{"compound": "rhombohedral silver bismuth sulfide (AgBiS2)", "space_group": "#166", "system": "holes", "method": "r2SCAN with spin–orbit coupling", "remark": "The undoped crystal's own electrons and holes change the coefficient by 10 μV/K or more up to 10¹⁹ per cm³ at 600 K and up to 10²⁰ at 900 K, and the second set's often at heavier doping and lower temperature too. Those values hang on the gap, and on giving electrons and holes the same relaxation time. r2SCAN usually makes a gap too narrow. HSE06 gives these bands a gap of 0.67 eV", "Seebeck coefficient at 300 K (doping 1e+18 per cm³) [μV/K]": 582, "Seebeck coefficient at 300 K (doping 1e+19 per cm³) [μV/K]": 386, "Seebeck coefficient at 300 K (doping 1e+20 per cm³) [μV/K]": 205, "Seebeck coefficient at 300 K (doping 1e+21 per cm³) [μV/K]": 75}
{"compound": "Ca2AlNbO6", "space_group": "P21/c", "system": "electrons", "method": "HSE06 with spin–orbit coupling", "Seebeck coefficient at 300 K (doping 1e+18 per cm³) [μV/K]": -595, "Seebeck coefficient at 300 K (doping 1e+19 per cm³) [μV/K]": -400, "Seebeck coefficient at 300 K (doping 1e+20 per cm³) [μV/K]": -225, "Seebeck coefficient at 300 K (doping 1e+21 per cm³) [μV/K]": -112}
{"compound": "γ-tristrontium tungstate", "system": "electrons", "method": "r2SCAN with spin–orbit coupling", "Seebeck coefficient at 300 K (doping 1e+18 per cm³) [μV/K]": -621, "Seebeck coefficient at 300 K (doping 1e+19 per cm³) [μV/K]": -423, "Seebeck coefficient at 300 K (doping 1e+20 per cm³) [μV/K]": -231, "Seebeck coefficient at 300 K (doping 1e+21 per cm³) [μV/K]": -54}
{"compound": "orthorhombic Ba4BiInO8", "space_group": "#65", "system": "holes", "method": "r2SCAN with spin–orbit coupling", "Seebeck coefficient at 300 K (doping 1e+18 per cm³) [μV/K]": 655, "Seebeck coefficient at 300 K (doping 1e+19 per cm³) [μV/K]": 457, "Seebeck coefficient at 300 K (doping 1e+20 per cm³) [μV/K]": 263, "Seebeck coefficient at 300 K (doping 1e+21 per cm³) [μV/K]": 103}
{"compound": "tetragonal NaMgAs", "space_group": "#129", "system": "holes", "method": "HSE06 with spin–orbit coupling", "Seebeck coefficient at 300 K (doping 1e+18 per cm³) [μV/K]": 528, "Seebeck coefficient at 300 K (doping 1e+19 per cm³) [μV/K]": 341, "Seebeck coefficient at 300 K (doping 1e+20 per cm³) [μV/K]": 193, "Seebeck coefficient at 300 K (doping 1e+21 per cm³) [μV/K]": 69}
{"compound": "half-Heusler magnesium silver antimonide", "system": "holes", "method": "r2SCAN with spin–orbit coupling", "remark": "The undoped crystal's own electrons and holes change the coefficient by 10 μV/K or more up to 10²¹ per cm³ at 300 K, up to 10²¹ at 600 K and up to 10²¹ at 900 K, and the second set's often at heavier doping and lower temperature too. Those values hang on the overlap, and on giving electrons and holes the same relaxation time. r2SCAN can close a real gap. HSE06 gives these bands no gap", "Seebeck coefficient at 300 K (doping 1e+18 per cm³) [μV/K]": 0, "Seebeck coefficient at 300 K (doping 1e+19 per cm³) [μV/K]": 1, "Seebeck coefficient at 300 K (doping 1e+20 per cm³) [μV/K]": 2, "Seebeck coefficient at 300 K (doping 1e+21 per cm³) [μV/K]": 8}
{"compound": "tetragonal SBN50 (BaSrNb4O12)", "space_group": "#123", "system": "electrons", "method": "r2SCAN with spin–orbit coupling", "Seebeck coefficient at 300 K (doping 1e+18 per cm³) [μV/K]": -538, "Seebeck coefficient at 300 K (doping 1e+19 per cm³) [μV/K]": -344, "Seebeck coefficient at 300 K (doping 1e+20 per cm³) [μV/K]": -175, "Seebeck coefficient at 300 K (doping 1e+21 per cm³) [μV/K]": -61}
{"compound": "rhombohedral niobium titanium phosphate (TiNb(PO4)3)", "space_group": "#161", "system": "holes", "method": "HSE06 with spin–orbit coupling", "remark": "The holes are so heavy that they may hop rather than move in bands, which the calculation assumes", "Seebeck coefficient at 300 K (doping 1e+18 per cm³) [μV/K]": 715, "Seebeck coefficient at 300 K (doping 1e+19 per cm³) [μV/K]": 517, "Seebeck coefficient at 300 K (doping 1e+20 per cm³) [μV/K]": 324, "Seebeck coefficient at 300 K (doping 1e+21 per cm³) [μV/K]": 143}
{"compound": "Cs2Pb(NO3)2Cl2", "space_group": "I41/amd", "system": "holes", "method": "r2SCAN with spin–orbit coupling", "Seebeck coefficient at 300 K (doping 1e+18 per cm³) [μV/K]": 472, "Seebeck coefficient at 300 K (doping 1e+19 per cm³) [μV/K]": 274, "Seebeck coefficient at 300 K (doping 1e+20 per cm³) [μV/K]": 86}
{"compound": "scotlandite (lead sulfite)", "system": "electrons", "method": "r2SCAN with spin–orbit coupling", "Seebeck coefficient at 300 K (doping 1e+18 per cm³) [μV/K]": -570, "Seebeck coefficient at 300 K (doping 1e+19 per cm³) [μV/K]": -373, "Seebeck coefficient at 300 K (doping 1e+20 per cm³) [μV/K]": -194, "Seebeck coefficient at 300 K (doping 1e+21 per cm³) [μV/K]": -86}
{"compound": "trigonal BaSr2MgSi2O8", "space_group": "#164", "system": "holes", "method": "HSE06 with spin–orbit coupling", "Seebeck coefficient at 300 K (doping 1e+18 per cm³) [μV/K]": 734, "Seebeck coefficient at 300 K (doping 1e+19 per cm³) [μV/K]": 536, "Seebeck coefficient at 300 K (doping 1e+20 per cm³) [μV/K]": 340, "Seebeck coefficient at 300 K (doping 1e+21 per cm³) [μV/K]": 164}
{"compound": "monoclinic SrGeV2O8", "space_group": "#15", "system": "holes", "method": "r2SCAN with spin–orbit coupling", "Seebeck coefficient at 300 K (doping 1e+18 per cm³) [μV/K]": 710, "Seebeck coefficient at 300 K (doping 1e+19 per cm³) [μV/K]": 512, "Seebeck coefficient at 300 K (doping 1e+20 per cm³) [μV/K]": 314, "Seebeck coefficient at 300 K (doping 1e+21 per cm³) [μV/K]": 123}
{"compound": "triclinic C6H8AgIN2", "space_group": "#2", "system": "holes", "method": "HSE06 with spin–orbit coupling", "Seebeck coefficient at 300 K (doping 1e+18 per cm³) [μV/K]": 621, "Seebeck coefficient at 300 K (doping 1e+19 per cm³) [μV/K]": 422, "Seebeck coefficient at 300 K (doping 1e+20 per cm³) [μV/K]": 222, "Seebeck coefficient at 300 K (doping 1e+21 per cm³) [μV/K]": 15}
{"compound": "wurtzite magnesium selenide", "space_group": "#186", "system": "holes", "method": "r2SCAN with spin–orbit coupling", "Seebeck coefficient at 300 K (doping 1e+18 per cm³) [μV/K]": 562, "Seebeck coefficient at 300 K (doping 1e+19 per cm³) [μV/K]": 367, "Seebeck coefficient at 300 K (doping 1e+20 per cm³) [μV/K]": 192, "Seebeck coefficient at 300 K (doping 1e+21 per cm³) [μV/K]": 67}
{"compound": "rhombohedral In4B6O15", "space_group": "#146", "system": "electrons", "method": "r2SCAN with spin–orbit coupling", "Seebeck coefficient at 300 K (doping 1e+18 per cm³) [μV/K]": -415, "Seebeck coefficient at 300 K (doping 1e+19 per cm³) [μV/K]": -224, "Seebeck coefficient at 300 K (doping 1e+20 per cm³) [μV/K]": -75}
{"compound": "orthorhombic SrCaZnSb2", "space_group": "#36", "system": "electrons", "method": "HSE06 with spin–orbit coupling", "Seebeck coefficient at 300 K (doping 1e+18 per cm³) [μV/K]": -373, "Seebeck coefficient at 300 K (doping 1e+19 per cm³) [μV/K]": -186, "Seebeck coefficient at 300 K (doping 1e+20 per cm³) [μV/K]": -55}
{"compound": "monoclinic SnGe2F8", "space_group": "#12", "system": "electrons", "method": "HSE06 with spin–orbit coupling", "Seebeck coefficient at 300 K (doping 1e+18 per cm³) [μV/K]": -640, "Seebeck coefficient at 300 K (doping 1e+19 per cm³) [μV/K]": -442, "Seebeck coefficient at 300 K (doping 1e+20 per cm³) [μV/K]": -244, "Seebeck coefficient at 300 K (doping 1e+21 per cm³) [μV/K]": -66}
{"compound": "CdBe4Te5", "space_group": "I-4m2", "system": "electrons", "method": "HSE06 with spin–orbit coupling", "Seebeck coefficient at 300 K (doping 1e+18 per cm³) [μV/K]": -435, "Seebeck coefficient at 300 K (doping 1e+19 per cm³) [μV/K]": -240, "Seebeck coefficient at 300 K (doping 1e+20 per cm³) [μV/K]": -100, "Seebeck coefficient at 300 K (doping 1e+21 per cm³) [μV/K]": -47}
{"compound": "BaAgAuGeSe4", "space_group": "C2", "system": "holes", "method": "r2SCAN with spin–orbit coupling", "remark": "The undoped crystal's own electrons and holes change the coefficient by 10 μV/K or more up to 10¹⁸ per cm³ at 600 K and up to 10¹⁹ at 900 K, and the second set's often at heavier doping and lower temperature too. Those values hang on the gap, and on giving electrons and holes the same relaxation time. r2SCAN usually makes a gap too narrow. HSE06 gives these bands a gap of 0.81 eV", "Seebeck coefficient at 300 K (doping 1e+18 per cm³) [μV/K]": 394, "Seebeck coefficient at 300 K (doping 1e+19 per cm³) [μV/K]": 203, "Seebeck coefficient at 300 K (doping 1e+20 per cm³) [μV/K]": 60}
{"compound": "cubic K2Pt", "space_group": "#225", "system": "holes", "method": "r2SCAN with spin–orbit coupling", "remark": "The undoped crystal's own electrons and holes change the coefficient by 10 μV/K or more up to 10¹⁸ per cm³ at 600 K and up to 10²⁰ at 900 K, and the second set's often at heavier doping and lower temperature too. Those values, of which some even have their sign reversed, hang on the gap, and on giving electrons and holes the same relaxation time. HSE06 gives these bands a gap of 1.79 eV; The holes are so heavy that they may hop rather than move in bands, which the calculation assumes", "Seebeck coefficient at 300 K (doping 1e+18 per cm³) [μV/K]": 831, "Seebeck coefficient at 300 K (doping 1e+19 per cm³) [μV/K]": 632, "Seebeck coefficient at 300 K (doping 1e+20 per cm³) [μV/K]": 434, "Seebeck coefficient at 300 K (doping 1e+21 per cm³) [μV/K]": 238}
{"compound": "monoclinic Bi2MgPtO6", "space_group": "#14", "system": "electrons", "method": "r2SCAN with spin–orbit coupling", "Seebeck coefficient at 300 K (doping 1e+18 per cm³) [μV/K]": -565, "Seebeck coefficient at 300 K (doping 1e+19 per cm³) [μV/K]": -369, "Seebeck coefficient at 300 K (doping 1e+20 per cm³) [μV/K]": -188, "Seebeck coefficient at 300 K (doping 1e+21 per cm³) [μV/K]": -58}
{"compound": "rhombohedral cesium bromate (CsBrO3)", "space_group": "#160", "system": "holes", "method": "r2SCAN with spin–orbit coupling", "Seebeck coefficient at 300 K (doping 1e+18 per cm³) [μV/K]": 628, "Seebeck coefficient at 300 K (doping 1e+19 per cm³) [μV/K]": 430, "Seebeck coefficient at 300 K (doping 1e+20 per cm³) [μV/K]": 240, "Seebeck coefficient at 300 K (doping 1e+21 per cm³) [μV/K]": 98}
{"compound": "monoclinic Mg2HgSe3", "space_group": "#9", "system": "electrons", "method": "r2SCAN with spin–orbit coupling", "Seebeck coefficient at 300 K (doping 1e+18 per cm³) [μV/K]": -280, "Seebeck coefficient at 300 K (doping 1e+19 per cm³) [μV/K]": -112, "Seebeck coefficient at 300 K (doping 1e+20 per cm³) [μV/K]": -30}
{"compound": "tetragonal RbCaAs", "space_group": "#129", "system": "electrons", "method": "r2SCAN with spin–orbit coupling", "Seebeck coefficient at 300 K (doping 1e+18 per cm³) [μV/K]": -324, "Seebeck coefficient at 300 K (doping 1e+19 per cm³) [μV/K]": -144, "Seebeck coefficient at 300 K (doping 1e+20 per cm³) [μV/K]": -39}
{"compound": "rhombohedral germanium selenide (GeSe)", "space_group": "#166", "system": "electrons", "method": "HSE06 with spin–orbit coupling", "Seebeck coefficient at 300 K (doping 1e+18 per cm³) [μV/K]": -443, "Seebeck coefficient at 300 K (doping 1e+19 per cm³) [μV/K]": -301, "Seebeck coefficient at 300 K (doping 1e+20 per cm³) [μV/K]": -121, "Seebeck coefficient at 300 K (doping 1e+21 per cm³) [μV/K]": -34}
{"compound": "monoclinic Tl2PbZrS4", "space_group": "#15", "system": "electrons", "method": "HSE06 with spin–orbit coupling", "Seebeck coefficient at 300 K (doping 1e+18 per cm³) [μV/K]": -356, "Seebeck coefficient at 300 K (doping 1e+19 per cm³) [μV/K]": -171, "Seebeck coefficient at 300 K (doping 1e+20 per cm³) [μV/K]": -50}
{"compound": "trigonal AgAsTeO6", "space_group": "#163", "system": "electrons", "method": "r2SCAN with spin–orbit coupling", "remark": "The undoped crystal's own electrons and holes change the coefficient by 10 μV/K or more up to 10¹⁸ per cm³ at 900 K, and the second set's often at heavier doping and lower temperature too. Those values hang on the gap, and on giving electrons and holes the same relaxation time. r2SCAN usually makes a gap too narrow. HSE06 gives these bands a gap of 2.06 eV", "Seebeck coefficient at 300 K (doping 1e+18 per cm³) [μV/K]": -363, "Seebeck coefficient at 300 K (doping 1e+19 per cm³) [μV/K]": -177, "Seebeck coefficient at 300 K (doping 1e+20 per cm³) [μV/K]": -51}
{"compound": "tetragonal Na2SrP4O12", "space_group": "#125", "system": "holes", "method": "r2SCAN with spin–orbit coupling", "Seebeck coefficient at 300 K (doping 1e+18 per cm³) [μV/K]": 589, "Seebeck coefficient at 300 K (doping 1e+19 per cm³) [μV/K]": 391, "Seebeck coefficient at 300 K (doping 1e+20 per cm³) [μV/K]": 201, "Seebeck coefficient at 300 K (doping 1e+21 per cm³) [μV/K]": 53}
{"compound": "tetragonal Rb2KInF6", "system": "electrons", "method": "HSE06 with spin–orbit coupling", "Seebeck coefficient at 300 K (doping 1e+18 per cm³) [μV/K]": -417, "Seebeck coefficient at 300 K (doping 1e+19 per cm³) [μV/K]": -226, "Seebeck coefficient at 300 K (doping 1e+20 per cm³) [μV/K]": -75}
{"compound": "SrSbF5", "space_group": "Pbcm", "system": "holes", "method": "HSE06 with spin–orbit coupling", "Seebeck coefficient at 300 K (doping 1e+18 per cm³) [μV/K]": 640, "Seebeck coefficient at 300 K (doping 1e+19 per cm³) [μV/K]": 442, "Seebeck coefficient at 300 K (doping 1e+20 per cm³) [μV/K]": 247, "Seebeck coefficient at 300 K (doping 1e+21 per cm³) [μV/K]": 78}
{"compound": "high-temperature clinoenstatite (MgSiO3)", "space_group": "C2/c", "system": "electrons", "method": "HSE06 with spin–orbit coupling", "Seebeck coefficient at 300 K (doping 1e+18 per cm³) [μV/K]": -387, "Seebeck coefficient at 300 K (doping 1e+19 per cm³) [μV/K]": -198, "Seebeck coefficient at 300 K (doping 1e+20 per cm³) [μV/K]": -61}
{"compound": "triclinic Ag4Hg3Sn2Se9", "space_group": "#1", "system": "electrons", "method": "r2SCAN with spin–orbit coupling", "remark": "The undoped crystal's own electrons and holes change the coefficient by 10 μV/K or more up to 10¹⁸ per cm³ at 900 K, and the second set's often at heavier doping and lower temperature too. Those values hang on the gap, and on giving electrons and holes the same relaxation time. r2SCAN usually makes a gap too narrow. HSE06 gives these bands a gap of 0.95 eV", "Seebeck coefficient at 300 K (doping 1e+18 per cm³) [μV/K]": -253, "Seebeck coefficient at 300 K (doping 1e+19 per cm³) [μV/K]": -96, "Seebeck coefficient at 300 K (doping 1e+20 per cm³) [μV/K]": -29}